## MoAu4 in #12, under biaxial strain of -1% in the (010) plane
r²SCAN results
near-Fermi-level density of states (DOS, window half-width ≈ 0.4 eV): 0.535 states/eV per atom
maximum site-projected spin moment: 2.119 μ_B

## CoAu2CuBi2 in C2/m
r²SCAN results
near-Fermi-level density of states (DOS, window half-width ≈ 0.4 eV): 0.500 states/eV per atom
maximum site-projected spin moment: 1.667 μ_B

## MnFe11Ir4 in #221, under biaxial strain of +1.6% in the (001) plane
OFR2 results
near-Fermi-level density of states (DOS, window half-width ≈ 0.4 eV): 0.816 states/eV per atom
spin polarisation of the electronic states near the Fermi level: 12.64 %
maximum site-projected spin moment: 2.963 μ_B
E(ε) − E(0): 5.437 meV per atom
mean in-plane stress σ∥ (positive = tensile): 4.581 GPa

## PuRuB4 in #65, uniaxial strain ε = +3% along [010]
TM results
remark: not the ground state
near-Fermi-level density of states (DOS, window half-width ≈ 0.4 eV): 0.644 states/eV per atom
spin polarisation of the electronic states near the Fermi level: 60.46 %
maximum site-projected spin moment: 4.508 μ_B

## Ta3CuAu2Zn6 in Cmmm
LDA results
near-Fermi-level density of states (DOS, window half-width ≈ 0.4 eV): 0.379 states/eV per atom

## Y3Co3Sn in #63
PBEsol results
near-Fermi-level density of states (DOS, window half-width ≈ 0.4 eV): 0.962 states/eV per atom
spin polarisation of the electronic states near the Fermi level: -10.26 %
maximum site-projected spin moment: 0.619 μ_B

## Co2Ru4Ni6Cu3 in #12, uniaxial strain ε = -0.75% along [010]
r²SCAN results
near-Fermi-level density of states (DOS, window half-width ≈ 0.4 eV): 0.935 states/eV per atom
spin polarisation of the electronic states near the Fermi level: -29.29 %
maximum site-projected spin moment: 1.674 μ_B

## Ta3ReS6Se2 in #44, under biaxial strain of -3% in the (010) plane
HSE06+D3(BJ) results
near-Fermi-level density of states (DOS, window half-width ≈ 0.4 eV): 0.277 states/eV per atom

## Sc5SiSe4S in #12, under biaxial strain of -2% in the (001) plane
v2-sregTM results
near-Fermi-level density of states (DOS, window half-width ≈ 0.4 eV): 0.235 states/eV per atom

## Mn3Pd7 in #12, ferromagnetic configuration
PBEsol results
near-Fermi-level density of states (DOS, window half-width ≈ 0.4 eV): 0.852 states/eV per atom
spin polarisation of the electronic states near the Fermi level: 22.65 %
maximum site-projected spin moment: 3.868 μ_B

## Hf3Zr6Ti3Fe2Se4 in P31m
r²SCAN results
near-Fermi-level density of states (DOS, window half-width ≈ 0.4 eV): 0.722 states/eV per atom

## AuIn2 in #62, under biaxial strain of -1% in the (001) plane
r²SCAN results
near-Fermi-level density of states (DOS, window half-width ≈ 0.4 eV): 0.372 states/eV per atom
E(ε) − E(0): 1.455 meV per atom
mean in-plane stress σ∥ (positive = tensile): -1.047 GPa

## CrTe3Se8 in #164
LDA results
near-Fermi-level density of states (DOS, window half-width ≈ 0.4 eV): 0.361 states/eV per atom
spin polarisation of the electronic states near the Fermi level: 52.68 %
maximum site-projected spin moment: 2.345 μ_B

## InGaNAs in Pm
PBEsol results
near-Fermi-level density of states (DOS, window half-width ≈ 0.4 eV): 0.152 states/eV per atom

## Zr2W3TiC6 in #99, under biaxial strain of +2% in the (100) plane
r2SCAN-L results
near-Fermi-level density of states (DOS, window half-width ≈ 0.4 eV): 0.390 states/eV per atom

## Ba7Ga3O2 in #65
r²SCAN results
near-Fermi-level density of states (DOS, window half-width ≈ 0.4 eV): 0.580 states/eV per atom

## MgNi2Te3 in #182, under biaxial strain of -1.6% in the (0001) plane
WC results
near-Fermi-level density of states (DOS, window half-width ≈ 0.4 eV): 0.642 states/eV per atom

## Cu6Hf2TiAs6 in #162
PBEsol results
near-Fermi-level density of states (DOS, window half-width ≈ 0.4 eV): 0.293 states/eV per atom

## TiCoSi in #62, uniaxial strain ε = +1% along [100]
r²SCAN results
near-Fermi-level density of states (DOS, window half-width ≈ 0.4 eV): 0.704 states/eV per atom
E(ε) − E(0): 0.813 meV per atom
axial stress under uniaxial loading (tensile positive): 2.492 GPa

## Lu9ZnGa2 in #65
HSE06 results
near-Fermi-level density of states (DOS, window half-width ≈ 0.4 eV): 0.770 states/eV per atom

## V2Pt2Se5Te3 in #156, treated as non-magnetic
mBEEF results
near-Fermi-level density of states (DOS, window half-width ≈ 0.4 eV): 0.589 states/eV per atom

## NbW3S4Se4 in #187, under biaxial strain of -1% in the (0001) plane
TM results
near-Fermi-level density of states (DOS, window half-width ≈ 0.4 eV): 0.238 states/eV per atom

## Ru5NiAl6 in Cmmm
LDA results
near-Fermi-level density of states (DOS, window half-width ≈ 0.4 eV): 0.618 states/eV per atom

## TiCoNiAl in #129
PBEsol results
near-Fermi-level density of states (DOS, window half-width ≈ 0.4 eV): 0.804 states/eV per atom
energy relative to the F-43m ordering: 72.52 meV per atom